Relaxed structures from a DFT study of Ni at the Σ13 (510)[001] symmetric tilt grain boundary in fcc Cu

They can include metastable forms and reference structures, such as a clean host or a free molecule. Learned potentials proposed many of the starting structures, and made any amorphous part.

A slab (Cu203Ni), relaxed in r2SCAN with the first 36 atoms held:
204
Lattice="10.727 0 0 0 9.1162 0 0 0 36.42" pbc="T T F"
Cu 0.897 6.409 17.013
Cu 4.473 6.409 17.013
Cu 8.048 6.409 17.013
Cu 2.685 8.138 17.146
Cu 6.261 8.138 17.146
Cu 9.836 8.138 17.146
Cu 0.897 0.931 17.391
Cu 4.473 0.931 17.391
Cu 8.048 0.931 17.391
Cu 2.685 2.721 17.74
Cu 6.261 2.721 17.74
Cu 9.836 2.721 17.74
Cu 2.685 0.624 18.911
Cu 6.261 0.624 18.911
Cu 9.836 0.624 18.911
Cu 0.897 4.307 18.859
Cu 4.473 4.307 18.859
Cu 8.048 4.307 18.859
Cu 2.685 6.146 18.915
Cu 6.261 6.146 18.915
Cu 9.836 6.146 18.915
Cu 0.897 7.982 18.912
Cu 4.473 7.982 18.912
Cu 8.048 7.982 18.912
Cu 2.685 2.747 20.052
Cu 6.261 2.747 20.052
Cu 9.836 2.747 20.052
Cu 0.897 0.942 20.418
Cu 4.473 0.942 20.418
Cu 8.048 0.942 20.418
Cu 2.685 8.139 20.676
Cu 6.261 8.139 20.676
Cu 9.836 8.139 20.676
Cu 0.897 6.412 20.809
Cu 4.473 6.412 20.809
Cu 8.048 6.412 20.809
Cu 0.903 8.666 6.488
Cu 4.479 8.666 6.488
Cu 8.054 8.666 6.488
Cu 2.691 1.253 6.798
Cu 6.266 1.253 6.798
Cu 9.842 1.253 6.798
Cu 0.903 2.986 7.113
Cu 4.479 2.986 7.113
Cu 8.055 2.986 7.113
Cu 2.691 4.727 7.43
Cu 6.267 4.727 7.43
Cu 9.842 4.727 7.43
Cu 0.903 6.476 7.715
Cu 4.479 6.476 7.716
Cu 8.054 6.476 7.716
Cu 2.691 8.203 8.066
Cu 6.266 8.203 8.066
Cu 9.842 8.203 8.066
Cu 0.903 0.898 8.487
Cu 4.479 0.898 8.487
Cu 8.055 0.898 8.487
Cu 2.691 2.661 8.823
Cu 6.267 2.661 8.823
Cu 9.842 2.661 8.823
Cu 0.904 4.413 9.14
Cu 4.479 4.413 9.14
Cu 8.055 4.413 9.14
Cu 2.692 6.15 9.475
Cu 6.267 6.15 9.476
Cu 9.843 6.15 9.476
Cu 0.904 7.896 9.842
Cu 4.479 7.896 9.842
Cu 8.055 7.896 9.842
Cu 2.692 0.538 10.216
Cu 6.267 0.538 10.216
Cu 9.843 0.538 10.216
Cu 0.903 2.303 10.576
Cu 4.479 2.303 10.576
Cu 8.055 2.303 10.576
Cu 2.692 4.047 10.915
Cu 6.267 4.047 10.915
Cu 9.843 4.047 10.915
Cu 0.903 5.784 11.242
Cu 4.479 5.784 11.242
Cu 8.055 5.784 11.242
Cu 2.691 7.534 11.584
Cu 6.266 7.534 11.584
Cu 9.842 7.534 11.584
Cu 0.902 0.184 11.958
Cu 4.478 0.184 11.958
Cu 8.053 0.185 11.958
Cu 2.689 1.947 12.335
Cu 6.265 1.947 12.335
Cu 9.841 1.947 12.335
Cu 0.901 3.702 12.686
Cu 4.477 3.702 12.685
Cu 8.052 3.702 12.685
Cu 2.689 5.443 13.009
Cu 6.264 5.443 13.008
Cu 9.84 5.443 13.008
Cu 0.901 7.178 13.334
Cu 4.476 7.178 13.334
Cu 8.052 7.178 13.334
Cu 2.688 8.922 13.688
Cu 6.263 8.922 13.688
Cu 9.839 8.922 13.688
Cu 0.9 1.591 14.066
Cu 4.475 1.591 14.066
Cu 8.051 1.591 14.067
Cu 2.688 3.384 14.449
Cu 6.263 3.384 14.448
Cu 9.839 3.384 14.448
Cu 0.899 5.127 14.801
Cu 4.475 5.127 14.801
Cu 8.051 5.127 14.8
Cu 2.687 6.802 15.112
Cu 6.262 6.802 15.112
Cu 9.838 6.802 15.112
Cu 0.898 8.531 15.427
Cu 4.474 8.531 15.427
Cu 8.05 8.531 15.427
Cu 2.686 1.219 15.746
Cu 6.261 1.22 15.745
Cu 9.837 1.22 15.746
Cu 0.898 3.086 16.152
Cu 4.474 3.086 16.152
Cu 8.049 3.086 16.152
Cu 2.685 4.819 16.668
Cu 6.26 4.819 16.667
Cu 9.836 4.819 16.667
Cu 2.684 4.825 21.164
Cu 6.26 4.825 21.165
Cu 9.836 4.825 21.165
Cu 0.897 3.094 21.657
Cu 4.474 3.094 21.657
Cu 8.049 3.093 21.659
Cu 2.686 1.238 22.055
Cu 6.261 1.238 22.054
Cu 9.836 1.238 22.054
Cu 0.897 8.541 22.384
Cu 4.474 8.54 22.384
Cu 8.049 8.541 22.383
Cu 2.685 6.807 22.714
Cu 6.261 6.806 22.714
Cu 9.836 6.807 22.714
Cu 0.896 5.131 23.021
Cu 4.473 5.131 23.021
Cu 8.049 5.13 23.022
Cu 2.686 3.393 23.364
Cu 6.262 3.393 23.366
Cu 9.837 3.392 23.366
Cu 0.897 1.602 23.739
Cu 4.475 1.602 23.74
Cu 8.049 1.601 23.743
Cu 2.687 8.937 24.112
Cu 6.264 8.937 24.112
Cu 9.837 8.938 24.112
Cu 0.898 7.186 24.481
Cu 4.476 7.186 24.48
Cu 8.051 7.186 24.48
Cu 2.688 5.442 24.82
Cu 6.264 5.442 24.824
Cu 9.838 5.441 24.824
Cu 0.901 3.708 25.138
Cu 4.476 3.708 25.138
Cu 8.052 3.707 25.142
Cu 2.688 1.968 25.473
Cu 6.265 1.966 25.477
Cu 9.839 1.967 25.478
Cu 0.898 0.205 25.842
Cu 4.478 0.205 25.842
Cu 8.051 0.203 25.849
Cu 2.689 7.544 26.216
Cu 6.267 7.544 26.219
Cu 9.837 7.544 26.219
Cu 0.903 5.792 26.582
Cu 4.473 5.792 26.583
Cu 8.051 5.79 26.587
Cu 2.689 4.064 26.925
Cu 6.259 4.057 26.93
Cu 9.844 4.057 26.929
Cu 0.903 2.326 27.251
Cu 4.473 2.325 27.251
Cu 8.052 2.326 27.258
Cu 2.688 0.572 27.571
Cu 6.262 0.568 27.582
Cu 9.84 0.568 27.582
Cu 0.903 7.909 27.923
Cu 4.472 7.909 27.923
Cu 8.051 7.912 27.939
Ni 2.686 6.121 28.316
Cu 6.257 6.093 28.367
Cu 9.843 6.093 28.367
Cu 0.93 4.385 28.688
Cu 4.446 4.385 28.688
Cu 8.051 4.373 28.698
Cu 2.688 2.627 28.97
Cu 6.254 2.637 28.967
Cu 9.849 2.637 28.967
Cu 0.904 0.892 29.28
Cu 4.471 0.892 29.28
Cu 8.051 0.892 29.287
Cu 2.687 8.266 29.588
Cu 6.247 8.264 29.609
Cu 9.854 8.264 29.609
Cu 0.939 6.547 29.914
Cu 4.434 6.547 29.914
Cu 8.05 6.571 29.935
